Computed values

compound, space group, system, functional, remark, specific surface energy [J/m²]
AuCu3-type uranium trialuminide(111) slab, -, film thickness 9.7 Å, PBEsol+SOC, not the ground state; doubtful, 1.65
tetragonal strontium hydride fluoride(101) slab, P4/nmm, film thickness 13.3 Å, hybrid DFT (HSE06), -, 0.33
hexagonal YRh2Sn(10-10) slab, P63/mmc, film thickness 7.7 Å, DFT-PBEsol, -, 1.82
orthorhombic Rb2LiAs(010) slab, Cmcm, film thickness 16.4 Å, DFT (r2SCAN), doubtful: it includes the strain energy of another functional's geometry, 0.55